Calculated properties

Within r2SCAN+rVV10, C26H38N4O8P2 [P-1, triclinic] is found to have an electrons per atom (filled shells, C 2p) of 2.9, a band centre from the valence band top (filled shells, C 2p) of -5.20 eV, an electrons per atom (filled shells, H 1s) of 0.6, a band centre from the valence band top (filled shells, H 1s) of -6.08 eV, an electrons per atom (filled shells, P 3p) of 1.3 and a band centre from the valence band top (filled shells, P 3p) of -5.69 eV. AlMnNa2S4 [I-4, tetragonal] was studied in DFT (r2SCAN), where its electrons per atom (filled shells, Mn 3d) equals 5.3, its band centre from the valence band top (filled shells, Mn 3d) equals -2.63 eV, its electrons per atom (filled shells, Al 3p) equals 1.7, its electrons per atom (filled shells, S 3p) equals 4.9 and its band centre from the valence band top (filled shells, S 3p) equals -2.03 eV. CuYZn3 [Cmcm, orthorhombic] was studied in DFT (r2SCAN), where its electrons per atom (filled shells, Y 4d) equals 2.5, its band centre from the Fermi level (filled shells, Y 4d) equals -2.09 eV, its electrons per atom (filled shells, Cu 3d) equals 9.8, its band centre from the Fermi level (filled shells, Cu 3d) equals -3.26 eV, its electrons per atom (filled shells, Zn 3d) equals 10 and its band centre from the Fermi level (filled shells, Zn 3d) equals -7.44 eV. Sc3AsS2 [P-3m1] was studied in DFT (r2SCAN), where its electrons per atom (filled shells, Sc 3d) equals 1.9, its band centre from the Fermi level (filled shells, Sc 3d) equals -3.50 eV, its electrons per atom (filled shells, As 4s) equals 1.6, its band centre from the Fermi level (filled shells, As 4s) equals -11.60 eV, its electrons per atom (filled shells, As 4p) equals 4.1 and its band centre from the Fermi level (filled shells, As 4p) equals -3.42 eV. IrLa4Ru [Cmmm, orthorhombic] was studied in DFT (r2SCAN), where its electrons per atom (filled shells, La 5d) equals 2.0, its band centre from the Fermi level (filled shells, La 5d) equals -1.98 eV, its electrons per atom (filled shells, La 4f) equals 0.2, its band centre from the Fermi level (filled shells, La 4f) equals -2.04 eV, its electrons per atom (filled shells, Ru 4d) equals 7.5 and its band centre from the Fermi level (filled shells, Ru 4d) equals -2.02 eV. BiInMg [Pnma, orthorhombic] was studied in r2SCAN+rVV10, where its electrons per atom (filled shells, In 5s) equals 1.7, its band centre from the Fermi level (filled shells, In 5s) equals -4.56 eV, its electrons per atom (filled shells, In 5p) equals 1.7, its electrons per atom (filled shells, Bi 6s) equals 1.8, its band centre from the Fermi level (filled shells, Bi 6s) equals -11.24 eV and its electrons per atom (filled shells, Bi 6p) equals 4.0. BiSnMoO6 [P42nm] was studied in r2SCAN+U, where its electrons per atom (filled shells, Sn 5p) equals 0.9, its band centre from the valence band top (filled shells, Sn 5p) equals -5.55 eV, its electrons per atom (filled shells, Mo 4d) equals 3.5, its band centre from the valence band top (filled shells, Mo 4d) equals -4.81 eV, its electrons per atom (filled shells, O 2p) equals 4.9 and its band centre from the valence band top (filled shells, O 2p) equals -3.97 eV. InMg3Rh4 [R-3m, rhombohedral] was studied in DFT (r2SCAN), where its electrons per atom (filled shells, Rh 4d) equals 8.7, its band centre from the Fermi level (filled shells, Rh 4d) equals -1.82 eV, its electrons per atom (filled shells, In 5s) equals 1.2, its band centre from the Fermi level (filled shells, In 5s) equals -6.21 eV, its electrons per atom (filled shells, In 5p) equals 2.3 and its band centre from the Fermi level (filled shells, In 5p) equals -3.24 eV. LaNiPdSbSn [P4/nmm, tetragonal] was studied in DFT (r2SCAN), where its electrons per atom (filled shells, La 5d) equals 2.2, its band centre from the Fermi level (filled shells, La 5d) equals -2.48 eV, its electrons per atom (filled shells, La 4f) equals 0.2, its band centre from the Fermi level (filled shells, La 4f) equals -1.76 eV, its electrons per atom (filled shells, Ni 3d) equals 8.9 and its band centre from the Fermi level (filled shells, Ni 3d) equals -1.98 eV. Within DFT (r2SCAN), Bi2O5S [P1, triclinic] is found to have an electrons per atom (filled shells, Bi 6s) of 1.8, a band centre from the valence band top (filled shells, Bi 6s) of -8.88 eV, an electrons per atom (filled shells, Bi 6p) of 1.4, a band centre from the valence band top (filled shells, Bi 6p) of -4.03 eV, an electrons per atom (filled shells, S 3p) of 2.0 and a band centre from the valence band top (filled shells, S 3p) of -5.96 eV. CoMg2O4 [Fd-3m, cubic] was studied in r2SCAN+U, where its electrons per atom (filled shells, Co 3d) equals 6.6, its band centre from the valence band top (filled shells, Co 3d) equals -5.17 eV, its electrons per atom (filled shells, O 2p) equals 5.2 and its band centre from the valence band top (filled shells, O 2p) equals -2.09 eV. Within DFT (r2SCAN), In4IrRhSc2 [Amm2, orthorhombic] is found to have an electrons per atom (filled shells, In 5s) of 1.1, a band centre from the Fermi level (filled shells, In 5s) of -6.12 eV, an electrons per atom (filled shells, In 5p) of 2.2 and a band centre from the Fermi level (filled shells, In 5p) of -3.26 eV.